Calculated properties

formula & symmetry & system & theory & density of states within about 0.2 eV of the Fermi level [states/eV per atom] & energy relative to the unstrained cell [meV/atom] & uniaxial stress, positive in tension [GPa] \\
\hline
AuRh$_{7}$ & Fm$\bar{3}$m & [110] axis strained uniaxially by -1.2% & HSE06 & 1.072 & 2.071 & -4.119 \\